Simulation summary

When SnCuF6 (P-1) (uniaxial ε_[010] = -4.5%, ε⊥ = 0) is calculated with r2SCAN meta-GGA, the largest atomic spin magnetic moment is 0.816 μ_B, the energy relative to the unstrained structure is 3.769 meV per atom and the uniaxial stress σ (positive in tension) is -2.189 GPa.
We ran HSE06 hybrid DFT on ZnMg6O7 (I4/mmm) and found that its calculated bandgap is 4.75 eV.
We ran HISS on Pb2TiNbO6 (P4/mmm) and found that its average DOS within approximately ±0.2 eV of the Fermi level is 0.198 states/eV per atom.
When Al2GeSe (I-42d) is calculated with PET-OMAD-S (machine-learned potential) (remark: without LO-TO splitting), the ω_max(Γ) is 389 cm⁻¹.
We ran DFT (PBEsol) on Al2La2SeS3 (Pm) and found that its average electron effective mass is 0.40 m_0.
When TiBa2OS3 (Immm) is calculated with MACE-MPA-0 (machine-learned potential) (remark: without LO-TO splitting), the ω_max(Γ) is 322 cm⁻¹.
When SnNbTi2 (Ama2) is calculated with r2SCAN meta-GGA, the ρ is 7.038 g/cm^3, the mean NN distance is 2.679 Å, the unit-cell parameter a is 5.298 Å, the cell length b is 7.441 Å, the c is 7.358 Å and the average nearest-neighbor distance at the 14-coordinate Nb site is 3.049 Å.
We ran revTPSS on Zn4S2SeTe (P3m1) and found that its ΔHf is -0.57 eV atom⁻¹.